Computed values

When VW3C4 in P63/mmc is calculated with PBEsol, the shear elastic modulus is 267 GPa and the elastic modulus is 649 GPa.